Compound	Symmetry	Case	Theory	Remark	Result
SnTe2	P-3m1	(0001)-oriented surface, 17.1 Å slab	MS-PBEl	-	D(E) averaged from about 0.2 eV below to about 0.2 eV above EF 0.542 states/eV per atom
TaW3S2Se6	Pmm2	neutral selenium vacancy (V_Se) (site 1 of 3), 24-atom cell, μi = μi(pure element)	rVV10	-	defect formation energy 2.9 eV
Zr2Ni3Sn2	R3m	-	GGA-PBEsol	-	volume 17 Å³ per atom
CdCo2F6	P-31m	(10-10)-oriented surface, 4.5 Å slab	LDA+U	-	magnetization M 0.7 μB per atom
Ta4PtNi	-	(101) film, around 8 Å in thickness	r²SCAN	-	theoretical band gap 0.0 eV
Ir2Rh	I41/amd	-	DFT-LDA	-	theoretical band gap 0.0 eV
Mg2Si	Fm-3m	(311)-oriented surface, 17.2 Å slab	HSE	doubtful: it includes the strain energy of another functional's geometry	surface energy per unit area 1.3 J/m2
SiGe	R3m	neutral germanium on the silicon site (Ge_Si) (site 5 of 8), Si-rich environment, 48 atoms per supercell	PET-MAD-S 1.6 (machine-learned potential)	-	defect formation energy 0.0 eV
VCo8	I4/mmm	(110)-oriented surface, 20.9 Å slab	MACE-MPA-0 (machine-learned potential)	-	surface energy per unit area 2.7 J/m2
CsCl-type PdIn	-	indium-site antimony (Sb_In), 1 in every 16 substituted	r²SCAN+rVV10	doubtful	substitutional energy 0.9 eV
SrRh2SiAs	I4mm	neutral silicon on the rhodium site (Si_Rh), 25-atom cell, μi = μi(pure element)	SevenNet-0 (machine-learned potential)	-	defect formation energy 1.4 eV
Hf2SnSSe5	Cm	sheet, 2 ML	rVV10	-	CBM depth below vacuum 5.9 eV
Cu4In3Sn3Sb2	Cm	-	GGA-PBEsol	-	D(E) averaged from about 0.4 eV below to about 0.4 eV above EF 0.371 states/eV per atom
2H-YCuO2	-	copper-site bismuth (Bi_Cu), 1 in every 8 substituted	HSE	doubtful: it includes the strain energy of another functional's geometry	substitutional energy 2.4 eV
ZrWMoN2	Cc	(010)-oriented surface, 7.8 Å slab	HSE	-	workfunction 3.2 eV
Au2CuAlTe4	I-42m	copper-site tin (Sn_Cu), 1 in every 4 substituted	SCAN+rVV10	doubtful: it includes the strain energy of another functional's geometry	substitutional energy 0.3 eV